compound; system; theory; remark; log10 of the equilibrium fractional coverage by the intact molecule, ignoring reactions (400 °C)
clean W(110); "MoO2Cl2 adsorbed on a full inhibitor layer of aniline (bound by aniline → C6H6N* + ½ H2; 2.7 per nm²), less one molecule per cell,, 1.48 nm² surface unit cell, gas-phase pressure of 10 Pa"; transition-state theory on r2SCAN+rVV10; "not checked against measurements; with estimated vibrations"; 0.0